First-principles data

hexagonal VN (P-6m2, #187), vacancy-assisted yttrium migration, V-site substitutional–vacancy pair, vacancy also on the V site; optB86b-vdW on r2SCAN geometries (remark: not checked against measurements; a structure wasn't relaxed in its final electronic state); solute-vacancy binding energy (positive if they attract): 1.32 eV